Q: What does vdW-DF-cx give for Cl5 F1 Tb2 in Pm?
A: The heat of formation is -2.75 eV per atom.

Task: estimate the DFT-PBE result for Hf6 N2 O9 in P1.
Answer: heat of formation -3.04 eV per atom

Task: estimate the DFT (r2SCAN) result for H5 Na3 Pt1 in Imm2.
Answer: heat of formation -0.35 eV per atom

Q: What does DFT (r2SCAN) give for K1 Mn1 Na1 S6 in R3?
A: The heat of formation is -0.72 eV per atom.

Q: What does DFT (r2SCAN) give for Bi1 Na1 O2 in C2/c?
A: The heat of formation is -1.48 eV per atom.

Task: estimate the DFT (r2SCAN) result for HfZr2Si6 in Cmcm.
Answer: heat of formation -0.63 eV per atom

Q: What does DFT-PBE give for La1 O4 V1 in P6$_{2}$22?
A: The heat of formation is -3.00 eV per atom.

Q: What does r²SCAN+rVV10 give for 3C-SiC in F-43m?
A: The heat of formation is -0.32 eV per atom.
Experimentally, SiC (F-43m) has a formation enthalpy of -62.7 kJ/mol (3C, 298 K).